Calculated properties

MgCdO2 (space group Pmmn); GGA-PBEsol; bulk modulus 149 GPa